Computed values

Q: What does optB88-vdW//rev-vdW-DF2 give for the reaction Mo(N(CH3)2)2* + H* → Mo(N(CH3)2)* + HN(CH3)2* on Mo(111) (remark: the same calculation in rev-vdW-DF2 missed its lab check; a lower minimum lies just before the saddle)?
A: The reaction barrier referenced to the separately adsorbed reactants is 1.50 eV.